According to r2SCAN, neodymium gallium borate (space group R32) has a distance to the next valence band of 0.33 eV. At the r2SCAN level, antiperovskite Ca₃PN (space group Pnma) shows a distance to the next valence band of 0.00 eV.